Simulation summary

compound, method, remark, thermochemical threshold at 0 K [eV]
gas-phase ion-pair formation e⁻ + SnHMe2 → SnHMe⁺ (rearranged) + CH3⁻ + e⁻, r2SCAN-D4//ωB97X-D3(BJ), not checked against measurements, 9.01
appearance of Br⁺ from gaseous AsClBr₂ under electron impact (co-products: AsClBr + 2 e⁻), ωB97M-V//ωB97X-D3(BJ), not checked against measurements, 14.17
the gas-phase dissociative ionization e⁻ + SnH2Me2 → SnHMe2⁺ + H + 2 e⁻, CCSD(T)//ωB97X-D3(BJ), not checked against measurements, 9.97
gas-phase dissociative ionization e⁻ + InMe2Ph → InMePh + CH3⁺ + 2 e⁻, PBE0-D3(BJ)//ωB97X-D3(BJ), not checked against measurements, 12.63